Calculated properties

r2SCAN+rVV10 predicts that a MnFe₂Ni₃(100) slab (space group C2/m) (thickness t = 11.1 Å) has a magnetic moment of 2.02 μB/atom.
AM05 predicts that Y₄Co₃Ga (space group Pmm2) has a magnetic moment of 0.12 μB/atom.